Simulation summary

1. BaCa4TeSe4 (space group C2/m): r²SCAN+SOC calculated band gap 1.97 eV
2. Sn3Ge2 (space group Imma): HSE06 calculated band gap 0.00 eV
3. PbSnS2 (100) surface (space group Pmmn), 6.2 Å film: PBEsol calculated band gap 0.00 eV [measured: bulk PbSnS2 (Pnma): optical gap = 1.05 eV]
4. LiCeCu2P2 (11-20) surface (space group P-3m1), 4.0 Å film: HSE06 (remark: doubtful) calculated band gap 0.84 eV
5. Mg3PtAu2 (space group P4/mmm), (101) surface, 9.1 Å film: BEEF-vdW calculated band gap 0.00 eV
6. LaYRuCu, (110) film, about 7 Å thick, with Ni for the outermost Cu: r2SCAN calculated band gap 0.00 eV
7. Rb2NaRuF6 (110) surface (space group Fm-3m), 12.0 Å film: HSE06 calculated band gap 2.13 eV
8. ScIrCoIn (110) surface (space group F-43m), 4.4 Å film: HSE06 calculated band gap 0.00 eV